Q: What does r²SCAN ΔSCF on r²SCAN+rVV10 geometries give for a C atom (in C6H17HfN2O; bonded to 3 H and N; 3.1 Å above the adsorbate-free surface's top heavy atom) of the adsorbed product of the step O-Hf(NEtMe)3* + H2O → O-Hf(NEtMe)2(OH)* + HNEtMe (earlier: Hf(NEtMe)4 binds at O-H and loses NEtMe as HNEtMe) on α-cristobalite SiO2(101) with 4.9 single silanols per nm² (coverage 0.61 per nm²) (remark: its lab check passed, but had no case like this; the product may have lower forms)?
A: The C 1s XPS peak position on a binding-energy scale zeroed at the adsorbate-free surface's vacuum level and calibrated with one measured line is 291.07 eV.